{"compound": "hexagonal Co₃NiCu₂(11-20)", "space_group": "P-6m2, #187", "system": "thickness t = 3.7 Å", "method": "DFT-PBEsol", "work function [eV]": 4.53}